Computed values

Task: estimate the HSE06-D3(BJ)//r2SCAN+rVV10 result for the reaction O-H* + RuO4 → O-RuO3(OH)* at a full inhibitor layer of butylphosphonic acid (bound by BuPO3H2 + OH* → PC4H10O3* + H2O; 3.4 per nm²), less one molecule per cell, on a-SiO2 with a surface OH coverage of 4.1 per nm² (1.45 nm² cell) (remark: not checked against measurements; an unconfirmed saddle; one patch of a glass that a learned potential made; the slab has a lower form).
Answer: transition-state energy (relative to the separated reactants) 0.92 eV, activation barrier (from the adsorbed state) 1.61 eV and shift of the transition-state energy by the inhibitor (inhibited less uninhibited surface, each at its best site) 0.11 eV

Q: What does r2SCAN+rVV10 give for the reaction Hf(OtBu)4 → Hf(OtBu)3* + OtBu* (Hf(OtBu)4 = tetrakis(tert-butoxo)hafnium) on a-Al2O3 with a surface OH coverage of 7.2 per nm² (2.22 nm² cell) (remark: this method missed its lab check on barriers; one patch of a glass that a learned potential made; the saddle may be that of another motion; the slab has a lower form)?
A: The transition-state energy (relative to the separated reactants) is -1.37 eV.

Task: estimate the optB88-vdW//r2SCAN+rVV10 result for the reaction Ru(tmm)(CO)3 → Ru(tmm)(CO)2* + CO (Ru(tmm)(CO)3 = tricarbonyl(trimethylenemethane)ruthenium) at a full inhibitor layer of acetic acid (bound by AcOH + OH* → C2H3O2* + H2O; 6.7 per nm²) on amorphous HfO2 with 6.7 OH per nm² (1.19 nm² cell) (remark: not checked against measurements; a structure isn't fully relaxed; a surface atom is drawn up, over an unknown barrier; from a constrained structure, not a true saddle; one patch of a glass that a learned potential made; other bonds change too).
Answer: transition-state energy (relative to the separated reactants) 3.67 eV, activation barrier (from the adsorbed state) 4.49 eV and shift of the transition-state energy by the inhibitor (inhibited less uninhibited surface, each at its best site) 3.10 eV

Q: What does r2SCAN+rVV10 give for the reaction Hf(NEtMe)4 → C12H31HfN4* + H* (by C-H scission; Hf(NEtMe)4 = tetrakis(ethylmethylamido)hafnium) at a full inhibitor layer of trimethoxy(propyl)silane (bound by Si(nPr)(OMe)3 → SiC6H15O3* + ½ H2; 1.9 per nm²) on clean (0001) facet of Ru (1.57 nm² cell) (remark: not checked against measurements; an unconfirmed saddle; the inhibitors move aside, over an unknown barrier)?
A: The transition-state energy (relative to the separated reactants) is 0.21 eV, the activation barrier (from the adsorbed state) is 1.12 eV and the shift of the transition-state energy by the inhibitor (inhibited less uninhibited surface, each at its best site) is 3.67 eV.

Task: estimate the optB88-vdW//r2SCAN+rVV10 result for the reaction [C2H6N]* + Hf(NEtMe)4 → NEtMe* + [C2H6N]Hf(NEtMe)3 (Hf(NEtMe)4 = tetrakis(ethylmethylamido)hafnium) at a full inhibitor layer of bis(dimethylamino)dimethylsilane (bound by SiMe2(NMe2)2 → SiC4H12N* + C2H6N*; 1.3 per nm²) on clean (110) facet of W (1.48 nm² cell) (remark: not checked against measurements; from a constrained structure, not a true saddle).
Answer: transition-state energy (relative to the separated reactants) 2.52 eV and activation barrier (from the adsorbed state) 3.59 eV

Task: estimate the optB88-vdW//r2SCAN+rVV10 result for the reaction Ru(tmm)(CO)3 → Ru(tmm)(CO)2* + CO (Ru(tmm)(CO)3 = tricarbonyl(trimethylenemethane)ruthenium) at a full inhibitor layer of pyridine (bound by pyridine + H* → C5H6N*; 1.4 per nm²), less one molecule per cell, on a-TiO2 with a surface OH coverage of 4.1 per nm² (1.46 nm² cell) (remark: not checked against measurements; an unconfirmed saddle; one patch of a glass that a learned potential made).
Answer: transition-state energy (relative to the separated reactants) 0.91 eV, activation barrier (from the adsorbed state) 1.72 eV and shift of the transition-state energy by the inhibitor (inhibited less uninhibited surface, each at its best site) 0.18 eV

Task: estimate the optB88-vdW//r2SCAN+rVV10 result for the reaction [C4H10N]H* + HfCp(NMe2)3 → [C4H10N]Hf(C5H5)(NMe2)2* + HNMe2 (HfCp(NMe2)3 = (cyclopentadienyl)tris(dimethylamido)hafnium) at a full inhibitor layer of butylamine (bound by BuNH2 → C4H11N*; 1.7 per nm²) on a-Si3N4 with 4.3 NH2/nm² and 4.3 NH/nm² (1.16 nm² cell) (remark: not checked against measurements; an unconfirmed saddle; its edge-sharing tetrahedra may be unusually reactive; one patch of a glass that a learned potential made; other bonds change too; the slab has a lower form).
Answer: transition-state energy (relative to the separated reactants) -0.26 eV and activation barrier (from the adsorbed state) 1.09 eV

Task: estimate the rev-vdW-DF2//r2SCAN+rVV10 result for the reaction [C4H7O]* + Ru(chd)(CO)3 → [C4H7O]Ru(chd)(CO)2* + CO (Ru(chd)(CO)3 = tricarbonyl(1,3-cyclohexadiene)ruthenium) at a full inhibitor layer of butanal (bound by butanal → C4H7O* + ½ H2; 5.6 per nm²), less one molecule per cell, on TiN (100), bare (1.78 nm² cell) (remark: not checked against measurements).
Answer: transition-state energy (relative to the separated reactants) 2.30 eV, reaction energy (from the separated reactants to the adsorbed products) 1.31 eV and reaction energy (from the separated reactants to the separated products) 1.39 eV

Q: What does rev-vdW-DF2//r2SCAN+rVV10 give for the reaction O-H* + HfI4 → O-HfI3* + HI on amorphous MoO3 with 4.1 OH per nm² (a model of molybdenum's native oxide) (1.46 nm² cell) (remark: r2SCAN+rVV10 missed its lab check on barriers; one patch of a glass that a learned potential made)?
A: The transition-state energy (relative to the separated reactants) is -0.61 eV.

Q: What does optB88-vdW//r2SCAN+rVV10 give for the reaction Ru(EtCp)2 → Ru(EtCp)* + EtCp* (Ru(EtCp)2 = bis(ethylcyclopentadienyl)ruthenium) at a full inhibitor layer of butylphosphonic acid (bound by BuPO3H2 → PC4H10O3* + ½ H2; 5.4 per nm²) on clean (111) facet of Cu (1.48 nm² cell) (remark: not checked against measurements; a surface atom is drawn up, over an unknown barrier; from a constrained structure, not a true saddle)?
A: The transition-state energy (relative to the separated reactants) is 3.62 eV, the activation barrier (from the adsorbed state) is 4.43 eV and the shift of the transition-state energy by the inhibitor (inhibited less uninhibited surface, each at its best site) is 3.84 eV.